crystal  space group  method  volume per atom [A^3/atom]
LaTaTcO6  F-43m  r2SCANh  13.4
LaMnSbTe  Pmmn  r2SCAN+rVV10  30.5